DFT results

formula	symmetry	case	functional	remark	result
AlBN2	R3m	+1.6% uniaxial strain along [0001], other dimensions held	M11	-	theoretical band gap 9.6 eV
MoCl₆	P3̄1m	at 1.5 GPa	PET-OMAD-S+D3(BJ) (machine-learned potential)	without LO-TO splitting	highest zone-center phonon frequency 399 cm-1